First-principles data

r²SCAN run on Er2CdS4 spinel finished: mean surface energy of the equilibrium shape = 0.75 J/m², flatness of the equilibrium shape = 1, elongation of the equilibrium shape = 1, sphericity of the equilibrium shape = 0.96, formation energy of a 5 nm particle = -1.819 eV per atom